Computed values

Formula, Space group, Case, Theory, Volume per atom [Å3/atom]
YLiCs2I6, "Fm-3m, cubic", -, PET-OMAD-S (machine-learned potential), 40.8
Zr4LiC2Bi, P-6m2, -, PBEsol, 18.5
Ir10VNb, "C2/m, monoclinic", -, r²SCAN, 14.3
C6H10Cl4N4Sn, "P-1, triclinic", under an applied pressure of 1.5 GPa, r2SCAN+D3(BJ), 12.1